First-principles data

formula  space group  system  method  remark  result
zinc-blende InP  F-43m  In migration by the interstitial mechanism, charge: 3, path: the easiest  r²SCAN+rVV10 on a learned potential's paths  -  migration barrier 0.89 eV
zinc-blende beryllium sulfide  F-43m  vacancy-mediated beryllium self-diffusion, ion charge: 2, path: the easiest  HSE06 on a learned potential's paths  -  migration barrier 1.66 eV
beta-Si3N4  P63/m  C on N's site next to Ge on Si's site  HSE06  some electrons of C_N–Ge_Si(-3) may be the host's own  net spin moment (charge -3) 0 μB
monoclinic AuSn (100) surface  P21/m  Sn termination above Au  r2SCAN  -  tensile surface stress averaged over directions 1.1 N/m